DFT results

* CdPbGeO4 (Pmc2_1), (100) biaxial strain, ε = +0.8%: HSE06 V/N 14.1 Å3/atom
* ordered NiSn0.5Ge1.5 (Pn-3m): AM05 (remark: doubtful) electronic density of states near the Fermi level (within about 0.4 eV) 0.365 states/eV per atom
* LaAl2Sb (P4/mmm): HSE06 (remark: without LO-TO splitting) top zone-centre optical mode 231 cm⁻¹
* SrZn2SnGe (I4mm): r²SCAN ρ × λ parallel to the c axis 40.40 10⁻¹⁶ Ω m²
* LaSc2Al3N6 (P3m1): r²SCAN electronic density of states near the Fermi level (within about 0.4 eV) 0.154 states/eV per atom
* CaMg5As4 (P-3m1): HSEsol calculated VBM–CBM gap 1.62 eV
* AuAg3 (I4/mmm), (001) biaxial strain, ε = -2%: PBEsol (remark: without LO-TO splitting) top zone-centre optical mode 171 cm⁻¹
* wurtzite GaAs (P63mc), -1.5% biaxial strain in the (11-20) plane: LDA calculated direct gap Eg,dir 0.491 eV; vs experimental value: unstrained GaAs (sphalerite, F-43m): band gap 1.43 eV (at Γ)